Simulation summary

PBEsol gives MgCdZn2S4 (P3m1) (+3% uniaxial strain along [0001]) a lowest optical phonon at the zone centre (negative if imaginary) of 43.73 cm⁻¹ and a mean electronic relative permittivity of 5.660.

optB88-vdW gives an atomically thin sheet of tungsten disulfide (+1% uniaxial strain along a shortest lattice vector) a lowest optical phonon at the zone centre (negative if imaginary) of 281.8 cm⁻¹.

PBE predicts that an atomically thin sheet of InGaSe2 (+0.8% uniaxial strain in its plane, at right angles to a shortest lattice vector) has a lowest optical phonon at the zone centre (negative if imaginary) of 44.30 cm⁻¹.

PET-MAD-S 1.6 (machine-learned potential) gives CsAgO (I4/mmm) a lowest optical phonon at the zone centre (negative if imaginary) of 32.91 cm⁻¹.

AM05 gives rock-salt silver bromide (Fm-3m) (+0.5% biaxial strain in the (111) plane) a lowest optical phonon at the zone centre (negative if imaginary) of 81.17 cm⁻¹.

MACE-MPA-0 (machine-learned potential) predicts that W2Co3Ag (R-3m) has a lowest optical phonon at the zone centre (negative if imaginary) of -77.98 cm⁻¹.

MACE-MPA-0 (machine-learned potential) gives SrGa2TiO6 (P4/mmm) a lowest optical phonon at the zone centre (negative if imaginary) of -316.2 cm⁻¹.

SevenNet-l3i5 (machine-learned potential) predicts that Cs2HfBr3I3 (R3m) has a lowest optical phonon at the zone centre (negative if imaginary) of 15.11 cm⁻¹.

PET-OMAD-S (machine-learned potential) predicts that anti-Ruddlesden-Popper Ca4Sb2O (I4/mmm) (on the lattice of Ca4Bi2O) has a lowest optical phonon at the zone centre (negative if imaginary) of 25.09 cm⁻¹.

SevenNet-0 (machine-learned potential) gives HfZrSO (P3m1) a lowest optical phonon at the zone centre (negative if imaginary) of 80.85 cm⁻¹.

MACE-MPA-0+D3(BJ) (machine-learned potential) gives Ga2TeSe (R3m) (-1% biaxial strain in the (0001) plane) a lowest optical phonon at the zone centre (negative if imaginary) of 51.63 cm⁻¹.

PBEsol predicts that MnVC2 (P-6m2) has a lowest optical phonon at the zone centre (negative if imaginary) of 287.7 cm⁻¹.

r²SCAN predicts that Pt3Hg (Pm-3m) (+1.6% biaxial strain in the (111) plane, other dimensions held) has a lowest optical phonon at the zone centre (negative if imaginary) of 84.33 cm⁻¹.

PET-OMAD-S (machine-learned potential) predicts that CdZn3S3Te (P3m1) has a lowest optical phonon at the zone centre (negative if imaginary) of 33.97 cm⁻¹.

PBEsol predicts that GaAlP2 (P3m1) has a lowest optical phonon at the zone centre (negative if imaginary) of 85.67 cm⁻¹.

PBEsol gives Ta3VS10 (Pm) a lowest optical phonon at the zone centre (negative if imaginary) of -30.03 cm⁻¹.

SevenNet-l3i5 (machine-learned potential) gives silicon carbide (R-3m) (+1.6% uniaxial strain along [11-20]) a lowest optical phonon at the zone centre (negative if imaginary) of 231.7 cm⁻¹.

rev-vdW-DF2 predicts that HfSSe (P-3m1) (at 8 GPa) has a lowest optical phonon at the zone centre (negative if imaginary) of 43.47 cm⁻¹.

PBEsol gives ScCu2InO4 (C2/m) (+2% uniaxial strain along [001]) a lowest optical phonon at the zone centre (negative if imaginary) of 63.94 cm⁻¹.

LDA predicts that α-titanium (P6_3/mmc) (-2.4% biaxial strain in the (0001) plane) has a lowest optical phonon at the zone centre (negative if imaginary) of 105.5 cm⁻¹.

PET-OMat-S (machine-learned potential) gives SiC7 (P-43m) a lowest optical phonon at the zone centre (negative if imaginary) of 519.9 cm⁻¹.

PBEsol predicts that BeCd3Zn2S6 (P3m1) has a lowest optical phonon at the zone centre (negative if imaginary) of 30.46 cm⁻¹, a mean electronic relative permittivity of 6.114 and a long-wavelength refractive index (mean over directions) of 2.473.

SevenNet-0 (machine-learned potential) gives BaPbHf2O6 (I-42m) a lowest optical phonon at the zone centre (negative if imaginary) of -61.75 cm⁻¹.

revPBE gives wurtzite copper(I) chloride (P6_3mc) a lowest optical phonon at the zone centre (negative if imaginary) of 37.94 cm⁻¹.

PBE gives hexagonal close-packed iridium (-3% biaxial strain in the (0001) plane, other dimensions held) a lowest optical phonon at the zone centre (negative if imaginary) of 126.8 cm⁻¹.

MACE-MPA-0 (machine-learned potential) gives HfW3Si3Ge (Pm) a lowest optical phonon at the zone centre (negative if imaginary) of 36.45 cm⁻¹.

rVV10 predicts that ScPbAsI2 (P-6m2) has a lowest optical phonon at the zone centre (negative if imaginary) of -69.21 cm⁻¹.

LDA gives defect chalcopyrite zinc aluminum selenide (-3% uniaxial strain along [001]) a lowest optical phonon at the zone centre (negative if imaginary) of 83.98 cm⁻¹.

MACE-MPA-0 (machine-learned potential) gives In4Ga3AlN8 (P-4) a lowest optical phonon at the zone centre (negative if imaginary) of 95.32 cm⁻¹.

PET-MAD-S 1.6 (machine-learned potential) predicts that AgCu2Sb (F-43m) (at 6 GPa) has a lowest optical phonon at the zone centre (negative if imaginary) of 71.85 cm⁻¹.

SevenNet-l3i5 (machine-learned potential) gives BeCu4O6 (R-3m) a lowest optical phonon at the zone centre (negative if imaginary) of -226.5 cm⁻¹.

GFN1-xTB (tight binding) gives CSi2N4 (P2_1/m) (+2% uniaxial strain along [010], other dimensions held) a lowest optical phonon at the zone centre (negative if imaginary) of 153.4 cm⁻¹.